First-principles data

orthorhombic HgBr2 (space group Cmc2_1, no. 36) was studied in rev-vdW-DF2, where its lowest ω_opt(Γ) (< 0 if imaginary) equals 14.82 1/cm. C2H6Cd (space group P21/c) (+4.5% shear strain between [010] and [100]) was studied in r2SCAN+D3(BJ), where its strain energy Es equals 0.336 meV per atom and its shear stress equals 0.255 GPa. Nb5Ir4Pd (space group P4/mmm) (+2% uniaxial strain along [001]) was studied in DFT (r2SCAN), where its strain averaged over the two transverse directions equals -0.604 %. monoclinic Li2SnGeS4 (space group Cm, no. 8) was studied in LAK, where its volume per atom equals 22.5 Å^3/atom. orthorhombic Al5CoPd3Pt (space group Pmm2, no. 25) was studied in PBEsol+DMFT, where its largest persistent d-electron local moment in the paramagnet equals 0.375 Bohr magnetons, its maximum equal-time d-shell moment equals 1.337 Bohr magnetons and its ratio of the quasiparticle effective mass to the band mass equals 1.339. Within PET-OMat-S (machine-learned potential), Pd2Pt13 (space group P-1) is found to have a volume per atom of 15.6 Å^3/atom. Within rev-vdW-DF2, Pb2HgS2Cl2 (space group C2/m) is found to have a calculated density of 6.207 g cm⁻³, an average nearest-neighbour interatomic distance of 2.723 Å, a lattice parameter a of 14.23 Å, a b lattice parameter of 4.183 Å, a β (conventional cell) of 125.3 deg and a mean distance d_avg of the 6 nearest atoms from the Cl site of 3.247 Å. Within SevenNet-0+D3(BJ) (machine-learned potential), monoclinic C5H13Cl3N2Mg (space group P2_1, no. 4) is found to have a shear modulus (VRH average) of 4.75 GPa, a Young's modulus E in the Hill approximation of 12.86 GPa and a Poisson's ratio from the Hill-averaged bulk and shear moduli of 0.354. tetragonal Y2Co4Si3P (space group P4mm, no. 99) (spins alternating (101) planes) was studied in DFT-PBEsol, where its magnetic moment equals 0.00 μB per atom. monoclinic Hg2Mg2S3Te (space group Cm, no. 8) was studied in hybrid DFT (HSE06), where its calculated minimum direct band gap equals 1.115 eV and its median energy of optical transitions equals 5.797 eV. tetragonal U3Si2C2 (space group I4/mmm, no. 139) was studied in optB88-vdW (remark: doubtful: it includes the strain energy of another functional's geometry), where its ΔEf equals -0.29 eV per atom. 4H-GeC (-1.5% uniaxial strain along [0001]) was studied in DFT (r2SCAN), where its lowest ω_opt(Γ) (< 0 if imaginary) equals 122.5 1/cm, its direction-averaged optical dielectric constant equals 7.512, its directionally averaged long-wavelength refractive index equals 2.741 and its ne − no equals -0.001. trigonal Cd2Zn4S5Te (space group P3, no. 143) was studied in r2SCAN0, where its calculated energy band gap equals 3.61 eV. Within WC, cubic ordered Sc0.25Al0.75N (space group P-43m, no. 215) is found to have a calculated minimum direct band gap of 3.621 eV. BaTiTe3 (space group P3m1) was studied in GW (G0W0@PBE), where its calculated energy band gap equals 0.67 eV. Within DFT-PBEsol, cubic WMn4Al (space group F-43m, no. 216) (remark: doubtful) is found to have a magnetic moment of 0.20 μB per atom.